Simulation summary

We ran r2SCAN on HSE06 geometries on an Ir substitutional on Ti (IrTi) in rutile (titania) (charge +2, spin 3/2, about D2h symmetry) and found that its spin population summed over all Ir atoms is 1.47 electrons, its spin population summed over all O atoms is 1.50 electrons and its spin population summed over all Ti atoms is 0.03 electrons. When an Ir substitutional on Ti (IrTi) in antiferrodistortive strontium titanium oxide (+2 charge state, S = 3/2, symmetry close to C1) is calculated with r2SCAN on HSE06 geometries (remark: some of the distortion may be the host's own), the spin population summed over all Ir atoms is 1.49 electrons, the spin population summed over all O atoms is 1.47 electrons, the spin population summed over all Sr atoms is 0.03 electrons and the spin population summed over all Ti atoms is 0.01 electrons.